Calculated properties

conversion of one adsorbed N2H4 to 2 adsorbed NH2 species on the iridium (111) surface precovered by PF3 at an areal density of 2.9 per nm², 1.03 nm² cell
functional: harmonic transition-state theory on optB88-vdW//rev-vdW-DF2
remark: the same calculation in rev-vdW-DF2 missed its lab check on clean surfaces' barriers; the barrier may be too low, as DFT didn't follow the whole path; any barrier to entering the layer is left out
log10 of the reaction probability per collision from the gas (300 °C, if the layer doesn't block it): 0.0

anatase TiO2 co-doped with 2 Al and 1 Mo on Ti sites per 16 formula units, lowest arrangement found, stress-free, space group P-4m2
functional: r2SCAN+rVV10
remark: not checked against measurements
shortest lattice constant: 3.759 Å
middle lattice constant: 3.759 Å
longest lattice constant: 9.499 Å
volume per formula unit: 33.56 Å³
largest displacement from an ideal site: 0.10 Å

ferroelectric Pca2_1 Hf0.5Zr0.5O2(001) film sandwiched between B-terminated ZrB2(0001) electrodes under short-circuit conditions, 8 cation planes thick, ordered alloy, AlB2-type ZrB2 strained to fit the film, abrupt single-domain model, polarization counted from cubic fluorite
functional: RPBE on r2SCAN+rVV10 geometries
remark: the same calculation in HSE06 missed its lab check
electron barrier (interface that the polarization points toward): 2.43 eV
hole barrier (interface that the polarization points toward): 1.77 eV

orthorhombic PtSi [Pnma, No. 62], MnP-type structure, axes b < a < c, in shear on (010) along [100], other stresses relaxed
functional: r2SCAN
remark: in r2SCAN the structure is unstable, or nearly so, even before it's strained; the structure may change to another form before the highest stress
true shear stress (at 30.6% shear strain): 6.63 GPa
true shear stress (at 31.5% shear strain): 6.60 GPa
true shear stress (at 35% shear strain): 6.96 GPa
true shear stress (at 38.5% shear strain): 7.50 GPa
true shear stress (at 42% shear strain): 7.83 GPa

SiMe3(NMe2) adsorbed on bare rutile GeO2(110), coverage 0.93 per nm², reacted: split into SiC3H9 (on O) and C2H6N (on Ge), 1 Si-N bond opened
functional: RPBE-D3//r2SCAN+rVV10
remark: not checked against measurements; depends on the slab's thickness; other products may be lower
reactive adsorption energy from the gas (negative if exothermic): -1.82 eV

AlSb (F-43m) with Si replacing 3.12% of the Al atoms (5.4×10²⁰ cm⁻³), periodic array of neutral dopants, at the undoped r2SCAN+rVV10 lattice, no spin-orbit coupling
functional: TASK on r2SCAN geometries
remark: not checked against measurements
shift of the valence band edge on doping (aligned at the host's cores): -0.018 eV
spectral weight kept by the valence band edge: 100 %
share of the valence band edge on Si: 0.4 %
spin splitting of the valence band edge (minority minus majority): 0.011 eV

In-Ga-O in the amorphous phase (In:Ga at. ratio 3:1), O atom (of a hydroxyl; neighbours In at 2.15 Å (which has 3 O), In at 2.20 Å (6 O); H at 1.028 Å; 1.03 Å from the defect) at interstitial H (charge -1; as a hydroxyl; nearest metals In at 2.6 Å, In at 2.6 Å, In at 2.9 Å, In at 3.2 Å and In at 3.5 Å)
functional: HSE06 on r2SCAN geometries
remark: such values missed their lab check; a learned potential made the glass; metals trap two of the electrons, and in HSE06 such forms are almost never as stable as charge +1
quadrupole coupling C_Q of ¹⁷O: 6.47 MHz
field-gradient asymmetry η: 0.14

amorphous InGaZnO4 with 6.9 OH/nm², band of the O-H stretch of weakly hydrogen-bonded OH bonded to Ga (one mode per cell) at the reacting site before the step O-H* + Si2Cl6 → O-Si(SiCl3)Cl2* + HCl (SiCl3 = trichlorosilyl), 1.2 nm² cell
functional: r2SCAN+rVV10
remark: such values missed their lab check in r2SCAN+rVV10; one small patch, and a learned potential made the glass
harmonic wavenumber: 3688 cm-1
harmonic wavenumber with D in place of H: 2685 cm-1

reaction N2H4* → 2 NH2* on Rh(111) precovered with 1.3 hfac per nm², 1.57 nm² cell, hfac: hexafluoroacetylacetonate
functional: harmonic transition-state theory on rev-vdW-DF2
remark: this method missed its lab check on clean surfaces' barriers; any barrier to entering the layer is left out
log10 of the reaction probability per collision from the gas (300 °C, if the layer doesn't block it): 0.0

θ-Al2O3 [C2/m, No. 12], Si atom occupying an Al lattice site, charge 0, spin 1/2, on the Al site with 4 O at a mean 1.77 Å, about C1 symmetry, nucleus: Al with 4 O at 1.77 to 1.83 Å, 2.56 Å from the atom with the most spin
functional: PBEsol on HSE06 geometries
remark: this charge is never the stable one
quadrupole coupling eQVzz/h of ²⁷Al: 5.59 MHz
net spin on the atom (in its Voronoi cell): 0.150 electrons

alpha-quartz SiO2 [P3221], Ag on Si's site, net spin 1 μB at charge -2 and 0 μB at charge -3, in a metastable form at charge -2
functional: r2SCAN
remark: an unsure charge correction; such energies were too low in their lab check
vertical emission energy if radiative (electron capture at charge -2): 0.16 eV
vertical photoionization energy (electron release from charge -3): 2.82 eV
vertical emission energy if radiative (hole capture at charge -3): 3.79 eV
vertical photoionization energy (hole release from charge -2): 6.45 eV

gas-phase oxidative-addition pathway from IrCl3 + N2H4 to Ir(NH2)2Cl3
functional: ωB97X-D3(BJ)
Hirshfeld charge on the Ir in the product: 0.44 e

NO on P's site in free-standing monolayer phosphorene
functional: r2SCAN+rVV10
most stable charge with Fermi level in mid gap: 0.00 e

c-Si, pair made of S at a substitutional site and Au at a substitutional site, charge +1, spin 1, about C3v symmetry, nucleus: Si with 4 Si at 2.35 to 2.36 Å, 5.9 Å from the atom with the most spin, mean of 3 alike
functional: r2SCAN on HSE06 geometries
remark: the ground state is unsure
net spin on the atom (in its Voronoi cell): 0.020 electrons

dissociation of adsorbed SiHI3 into adsorbed SiHI2 and adsorbed I on Ni-terminated δ-Ni2Si(100), axes ordered b < a < c, at a PF3 precoverage of 2.9 nm⁻², 1.05 nm² cell
functional: RPBE//rev-vdW-DF2
remark: not checked against measurements; the layer rearranges into a higher form than its reference, and a lower one may exist; an adsorbate has partly split; an adsorbed state may be short-lived
reaction energy (each species adsorbed separately): -0.92 eV

freestanding ZrO2 membrane with (010) faces and 6 cation layers, derived from the centrosymmetric Pbcn polymorph, indexed on a 5.0 × 5.6 × 5.2 Å cell, with 2 H2O taken up on each face per 26 Å² cell
functional: LDA on r2SCAN+rVV10 geometries
remark: not checked against measurements; the Pbcn crystal isn't quite a minimum; it may have no barrier to the lower form; only metastable
energy relative to the bulk monoclinic (P21/c) phase and free H2O at 0 K: 91.3 meV per cation